DFT results

With ωB97M(2)//ωB97M-V, we obtain for the gas-phase reaction Hf(MeCp)2Me(OMe) + NH3 → Hf(MeCp)2Me(NH2) + MeOH (remark: not checked against measurements; the barrier from the reactants' complex may be much higher) an enthalpy of activation, ΔH‡, at T = 298 K for a single step, with separated reactants as the zero of enthalpy of 73.9 kJ/mol.

With rev-vdW-DF2//PBE0-D3(BJ), we obtain for the gas-phase reaction Ni(Me-amd)2 → Ni(Me-amd)(CH3) + CH3NCNCH3 (Me-amd: N,N'-dimethylacetamidinate) (remark: the same calculation in ωB97M-V missed its lab check on main-group barriers; the saddle lies below the separated products; a bond opens before this saddle, over an unknown barrier; the products need a change of spin) a ΔH‡ at 298 K for one step of 183.8 kJ/mol.

Calculations on the gas-phase reaction GaBr3 + HF → GaFBr2 + HBr with ωB97M(2)//PBE0-D3(BJ) (remark: not checked against measurements; the saddle lies below the separated products; the barrier from the reactants' complex may be much higher) yield an enthalpy of activation, ΔH‡, at T = 298 K for a single step, with separated reactants as the zero of enthalpy of 22.9 kJ/mol.

Calculations on the gas-phase reaction As(OEt)3 → As(OH)(OEt)2 + C2H4 with ωB97M-V//PBE0-D3(BJ) in PySCF (remark: not checked against measurements) yield an enthalpy of activation, ΔH‡, at T = 298 K for one step of 247.6 kJ/mol.

Calculations on the gas-phase reaction Mo(MeCp)(CO)(NO) + HOSiH2OSiH2OH → MoH(OSiH2OSiH2OH)(MeCp)(CO)(NO) (second reactant: a molecular model of a pair of neighbouring silanols; surface modeled: silica) with PW6B95-D3(BJ)//ωB97X-D3(BJ) (remark: not checked against measurements; a proton relay through the neighboring OH wasn't searched, and can be far lower) yield a singlet TS enthalpy relative to isolated reactants (T = 298 K) of -41.4 kJ/mol.

Calculations on the gas-phase reaction MoEt4 → MoHEt3 + C2H4 with ωB97M(2)//PBE0-D3(BJ) (remark: not checked against measurements; the saddle lies below the separated products) yield an enthalpy of activation, ΔH‡, at T = 298 K for one step of 121.1 kJ/mol.

Calculations on the gas-phase reaction PH2(NEt2) → PH2(NHEt) + C2H4 with r2SCAN-D4//PBE0-D3(BJ) (remark: not checked against measurements) yield an enthalpy of activation, ΔH‡, at T = 298 K for one step of 268.4 kJ/mol.

With ωB97M-V//ωB97X-D3(BJ), we obtain for the homogeneous gas-phase protolytic reaction between Rh(CH$_{2}$CHCH$_{2}$)$_{3}$ and CH$_{3}$OH producing Rh(CH$_{2}$CHCH$_{2}$)$_{2}$(CH$_{3}$O) and CH$_{3}$CHCH$_{2}$ (remark: this method missed its lab check on activation energies; the saddle lies below the separated products) a singlet TS enthalpy relative to isolated reactants (T = 298 K) of 51.7 kJ/mol.